Simulation summary

PBEsol predicts that the (010) surface of yttrium cobalt telluride (Y3CoTe) [P2_1/m] (slab thickness = 9.7 Å) has a D(E) averaged from about 0.2 eV below to about 0.2 eV above EF of 0.945 states/eV per atom.
HSE06 predicts that the (100) surface of ZrMoGe [Pnma] (10.5 Å film) has a D(E) averaged from about 0.2 eV below to about 0.2 eV above EF of 0.453 states/eV per atom.
r2SCAN+D3(BJ) gives a 2D sheet of platinum tin niobium sulfide (PtSn2Nb2S10) [Cm] (2L) an ionization energy of 5.90 eV.
PBEsol+DMFT predicts that a neutral C interstitial in ZrCr6P4 [P-6m2] (33-atom cell) has a max. long-lived d moment (PM state) of 1.080 Bohr magnetons and a largest unscreened (instantaneous) d-shell local moment of 2.213 Bohr magnetons.
HSE06 predicts that Ba3CaMg2 intermetallic [P4/mmm] has a theoretical band gap of 0.00 eV.
rMS-RPBEl predicts that the (11-20) surface of LaIrNi2 intermetallic [R3m] (slab thickness = 4.2 Å) (remark: doubtful: it includes the strain energy of another functional's geometry) has a surface formation energy of 1.66 J m-2.
PBEsol gives yttrium copper molybdenum oxide (YCuMo2O8) [P-1] a median photon energy of the optical transitions of 4.711 eV.
HSE06 gives the (110) surface of chalcopyrite InGaAs2 (slab thickness = 12.5 Å) a conduction band minimum below the vacuum level of 3.89 eV.
B1WC gives a neutral Cd antisite on the Sn site (Cd_Sn) in magnesium cadmium tin oxide (Mg3CdSn2O8) [Imm2] (28-atom simulation cell) (remark: doubtful: the moment doesn't fit the electron count, so bands are partly filled on this k-mesh) a theoretical maximum bandgap in the neighbourhood of the Fermi energy of 1.999 eV, a theoretical energy separation between the highest filled and lowest empty states of 0.000 eV, a net magnetic moment of the simulation cell (spin only) of 1.501 Bohr magnetons and a max. atomic spin moment ms of 0.247 Bohr magnetons.
PBEsol predicts that a neutral N interstitial in La2RuIrP2O2 [P-4m2] (32-atom cell) has a D(E) averaged from about 0.4 eV below to about 0.4 eV above EF of 0.143 states/eV per atom.
r2SCAN predicts that a substitutional Cd impurity at the In site (Cd_In) (site 3 of 3) in In3N2P [Cmc2_1] (substituted fraction x = 1/12) has a D(E) averaged from about 0.4 eV below to about 0.4 eV above EF of 0.122 states/eV per atom.
HSE06 gives SrMgPt2Sn intermetallic [I-4m2] (remark: doubtful: it includes the strain energy of another functional's geometry) an E_f of -0.88 eV/atom.
r2SCAN gives Pd substituting for Ir in IrCoNi2Al4 [R-3m] (1 in 4) (remark: doubtful: two programs disagree under PBEsol) a net magnetic moment of the simulation cell (spin only) of 6.989 Bohr magnetons.
TASK gives a neutral I vacancy in Ra2AsI [R-3m] (28-atom cell) a net magnetic moment of the simulation cell (spin only) of 1.007 Bohr magnetons and a max. atomic spin moment ms of 0.012 Bohr magnetons.
PBEsol+U+SOC gives the (101) surface of K2MnCl4Br2 [I4/mmm] (slab thickness = 5.7 Å) a magnetic moment per atom of 0.33 μB per atom.
LDA gives a neutral Al vacancy (V_Al) (next to 3 As and 1 Sb) in Al6As5Sb [C222] (24-atom simulation cell) a theoretical maximum bandgap in the neighbourhood of the Fermi energy of 0.824 eV and a theoretical energy separation between the highest filled and lowest empty states of 0.000 eV.
ωB97X predicts that a substitutional Br impurity at the F site (Br_F) (3-fold site) in β-barium fluorozirconate (substituted fraction x = 1/24) has a theoretical maximum bandgap in the neighbourhood of the Fermi energy of 11.64 eV and a theoretical energy separation between the highest filled and lowest empty states of 11.64 eV.
rev-vdW-DF2 gives ruthenium tribromide (RuBr3) [P6_3/mcm] a D(E) averaged from about 0.4 eV below to about 0.4 eV above EF of 0.722 states/eV per atom.
GLLB-SC predicts that the (110) surface of B2PAs [I-42d] (slab thickness = 6.6 Å) has a theoretical band gap of 1.12 eV.
HSE06 gives the (010) surface of AuSn4Sb3 [Pmn21] (8.0 Å film) a theoretical band gap of 0.68 eV.
PET-MAD-S 1.6 (machine-learned potential) predicts that a neutral Na interstitial in CsNa2P [Pmmn] (32-atom cell, from the pure elements) has a formation energy of 0.65 eV.
r2SCAN predicts that a neutral Ge antisite on the Si site (Ge_Si) in La2Ni2GeSi [P4mm] (24-atom simulation cell) has a D(E) averaged from about 0.4 eV below to about 0.4 eV above EF of 0.730 states/eV per atom.
r2SCAN+rVV10+SOC predicts that a 2D sheet of calcium lead bromide (Ca2PbBr6) [C2/m] (1L) has a conduction band minimum below the vacuum level of 3.90 eV.
r2SCAN gives a substitutional Cd impurity at the Al site (Cd_Al) in TaCu2Al intermetallic [P4mm] (substituted fraction x = 1/8) a D(E) averaged from about 0.4 eV below to about 0.4 eV above EF of 0.390 states/eV per atom.